Computed values

1. La4O3 [I4/mmm], +1% biaxial strain in the (001) plane, other dimensions held: TPSS DOS near EF (about ±0.2 eV) 0.706 states/eV per atom